Fe on La's site in hexagonal La2O3 [P-3m1] (net spin 7 μB at charge +2 and 6 μB at charge +1) was studied in DD-r2SCAN (remark: the host itself traps this carrier about as well), where its charge-state transition level (2+/+) referenced to the VBM equals 1.15 eV and its charge-state transition level (2+/+) under the CBM equals 4.88 eV.
In on Ti's site in rutile TiO2 [P42/mnm] was studied in r2SCAN with HSE06 band edges (remark: the host's gap is unsure; the carriers probably lie mostly on the host's atoms; this method missed its lab check), where its charge-state transition level (+/-) referenced to the VBM equals 0.24 eV and its charge-state transition level (+/-) under the CBM equals 3.13 eV.